YNi2Zn [Pmma]; SG4; calculated band gap E_g 0.00 eV
Ir2Cu3 [R-3m], (10-11) surface, 9.2 Å film; r2SCAN meta-GGA; calculated band gap E_g 0.00 eV